Computed values

HgCd6S6Se (R3m), neutral point defect V_Cd (site 4 of 6), 42-atom cell
functional: DFT (LDA)
net spin moment of the cell: 0.001 μB
largest spin moment on one atom: 0.000 μB

hexagonal ZrO, point defect Sb_Zr (6-fold site), 11.1% Sb
functional: DFT (r2SCAN)
lattice constant a: 5.303 Å
lattice constant c: 3.309 Å
mean distance from the doped site to its 6 nearest neighbours: 2.544 Å
change in volume per atom: 4.380 %

SrS3 (100) surface (Aea2), 16.9 Å film
functional: DFT (LDA)
electron affinity: 3.61 eV

UK2O4 (I4/mmm), point defect Np_U, 1 in 5
functional: DFT (r2SCAN)
net spin moment of the cell: 0.998 μB
largest spin moment on one atom: 1.233 μB

thortveitite (Sc2Si2O7) (C2/m), Pd substituting for Sc, 10% Pd
functional: DFT (PBEsol)
calculated gap between filled and empty levels: 0.744 eV

Bi2SSe2 (Pnma)
functional: DFT (r2SCAN)
volume: 28.0 Å³ per atom

Cu3Co3Ti2 (Fmmm)
functional: MACE-MPA-0 (machine-learned potential)
shear modulus (Hill average): 77.74 GPa
Young's modulus (Hill average): 203.1 GPa
highest zone-centre vibration of the computed cell: 295.1 cm⁻¹
Poisson's ratio (Hill average): 0.306
longitudinal speed of sound in a polycrystal: 5.917 km/s
transverse speed of sound in a polycrystal: 3.128 km/s

bcc Ta, point defect Y_Ta, 1.85% Y
functional: DFT (r2SCAN)
lattice constant a: 3.314 Å
mean distance from the doped site to its 8 nearest neighbours: 3.001 Å
change in volume per atom: 0.652 %

In7GaSe5S3 (P3m1), neutral S vacancy (site 3 of 3), 48-atom cell, from the pure elements
functional: HSE06+D3(BJ)
remark: doubtful: it includes the strain energy of another functional's geometry
formation energy: 3.10 eV

ordered K0.6Na0.4I (010) surface (Immm), 10.3 Å film
functional: SevenNet-l3i5 (machine-learned potential)
surface energy: 0.06 J/m²

Ta5Mo4 (I4/mmm), (100) surface, 4.8 Å film
functional: PBEsol+DMFT
largest lasting moment of a d shell in the paramagnet: 0.269 μB
largest instantaneous moment of a d shell: 1.831 μB
mass enhancement of the quasiparticles: 1.148

tetragonal PbTiO3 (P4mm), Si substituting for Pb, 1 in 8
functional: DFT (r2SCAN)
remark: doubtful: the result may have an error that comes from the set-up or the analysis
mean distance from the doped site to its 8 nearest neighbours: 2.480 Å